Calculated properties

a-SiO<sub>2</sub> slab with 4.1 surface OH per nm², reaction O-H* + Mo(NtBu)2(NMe2)2 → O-Mo(NtBu)2(NMe2)* + HNMe2 (Mo(NtBu)2(NMe2)2 = bis(tert-butylimido)bis(dimethylamido)molybdenum) at a full inhibitor layer of (dimethylamino)trimethylsilane (bound by SiMe3(NMe2) + H* → SiC3H9* + C2H7N; 2.8 per nm²), in-plane cell area 1.45 nm², pressure of the gas 10 Pa by transition-state theory on optB88-vdW//r2SCAN+rVV10 (remark: not checked against measurements; one patch of a glass that a learned potential made; the slab has a lower form; with estimated vibrations) → log₁₀ of the net reaction rate per surface site (s⁻¹) at 150 °C, side reactions ignored -22.6, log₁₀ of the net reaction rate per surface site (s⁻¹) at 250 °C, side reactions ignored -19.8, log₁₀ of the net reaction rate per surface site (s⁻¹) at 350 °C, side reactions ignored -17.9